Within vdW-DF2, RhZnScO₄ in Imma is found to have a volume per atom of 12 Å^3/atom. Hf₄CN₃ in P-3m1 was studied in PET-OMat-S (machine-learned potential) (remark: without LO-TO splitting), where its highest optical phonon frequency at Γ equals 673 1/cm. SnHf₃O₈ in I-42m ((001)-plane biaxial strain: +2.4%) was studied in PBEsol, where its E(ε) − E(0) equals 20.33 meV per atom and its average in-plane normal stress (+ tensile, − compressive) equals 11.80 GPa. PtB₃ in P-6m2 was studied in LDA, where its density of states within about 0.2 eV of the Fermi energy equals 0.291 states/eV per atom and its mean carrier speed at the Fermi energy equals 5.950 10⁵ m/s.